Calculated properties

PtAg$_3$ (space group Pm-3m) (8 GPa) was studied in DFT-PBEsol, where its D(E) averaged from about 0.2 eV below to about 0.2 eV above E$_F$ equals 0.306 states/eV per atom and its mean carrier speed at the Fermi energy equals 8.028 10⁵ m/s.